Calculations on RhCuAl4 (space group P4/mmm) (at 2.5 GPa) with LDA yield a calculated band-gap energy of 0.0 eV.